Simulation summary

According to DFT (r2SCAN), NaYS₂ (sodium yttrium sulfide) in R-3m has a calculated density of 3.23 g cm⁻³, a signed distance to the hull of all other phases (positive above) of -163 meV/atom and a cohesive energy of the solid of 4.92 eV per atom. According to r2SCAN+rVV10, PbPtCl₆ (lead chloroplatinate) in R-3 has a calculated density of 5.08 g cm⁻³, a signed distance to the hull of all other phases (positive above) of 59 meV/atom and a cohesive energy of the solid of 3.08 eV per atom.